| crystal | system | method | remark | shortest I-W bond length between adsorbate and surface [angstrom] |
|---|---|---|---|---|
| W(110) with adsorbed HI and no other surface species or termination layer | non-dissociative adsorption, θ = 0.88 nm⁻² | RPBE | at best metastable, as a reacted form is lower in r2SCAN+rVV10 | 2.87 |